Calculated properties

## gaseous Ga(SH)3, name: tris(sulfanyl)gallium
binary-encounter-Bethe (BEB) theory on G0W0 levels//ωB97X-D3(BJ) results
remark: not checked against measurements
electron kinetic energy at the ionisation cross-section peak (E_peak): 64 eV

## gaseous GaCl3(py), name: trichloro(pyridine)gallium
binary-encounter-Bethe (BEB) theory on G0W0 levels//ωB97X-D3(BJ) results
remark: not checked against measurements
electron kinetic energy at the ionisation cross-section peak (E_peak): 74 eV

## gaseous SeCl(SH), name: chloro(sulfanyl)selenium
binary-encounter-Bethe (BEB) theory on G0W0 levels//ωB97X-D3(BJ) results
remark: not checked against measurements
electron kinetic energy at the ionisation cross-section peak (E_peak): 62 eV

## gaseous AlCl2(OSiMe3), name: dichloro(trimethylsiloxo)aluminium
binary-encounter-Bethe (BEB) theory on G0W0 levels//ωB97X-D3(BJ) results
remark: not checked against measurements
electron kinetic energy at the ionisation cross-section peak (E_peak): 71 eV

## gaseous CClBr, name: bromochloromethylene
binary-encounter-Bethe (BEB) theory on G0W0 levels//ωB97X-D3(BJ) results
remark: not checked against measurements
electron kinetic energy at the ionisation cross-section peak (E_peak): 67 eV

## gaseous MgCpPh, name: (cyclopentadienyl)(phenyl)magnesium
binary-encounter-Bethe (BEB) theory on Hartree-Fock orbitals with an ωB97M-V threshold results
remark: not checked against measurements
electron kinetic energy at the ionisation cross-section peak (E_peak): 70 eV

## gaseous SiHF2Br, name: bromodifluorosilane
binary-encounter-Bethe (BEB) theory on G0W0 levels//ωB97X-D3(BJ) results
remark: not checked against measurements
electron kinetic energy at the ionisation cross-section peak (E_peak): 82 eV

## gaseous i-Si4H10, name: isotetrasilane
binary-encounter-Bethe (BEB) theory on G0W0 levels//ωB97X-D3(BJ) results
remark: not checked against measurements
electron kinetic energy at the ionisation cross-section peak (E_peak): 56 eV

## gaseous BaH2, name: barium dihydride
binary-encounter-Bethe (BEB) theory on G0W0 levels//ωB97X-D3(BJ) results
remark: not checked against measurements; too low, as an outer core shell is left out
electron kinetic energy at the ionisation cross-section peak (E_peak): 34 eV

## gaseous GeBr4, name: germanium tetrabromide
binary-encounter-Bethe (BEB) theory on G0W0 levels//ωB97X-D3(BJ) results
remark: not checked against measurements
electron kinetic energy at the ionisation cross-section peak (E_peak): 60 eV

## gaseous SiMe2(nBu), name: butyldimethylsilicon
binary-encounter-Bethe (BEB) theory on G0W0 levels//ωB97X-D3(BJ) results
remark: not checked against measurements
electron kinetic energy at the ionisation cross-section peak (E_peak): 68 eV

## gaseous PbBr, name: lead monobromide
binary-encounter-Bethe (BEB) theory on G0W0 levels//ωB97X-D3(BJ) results
remark: not checked against measurements; too low, as an outer core shell is left out
electron kinetic energy at the ionisation cross-section peak (E_peak): 49 eV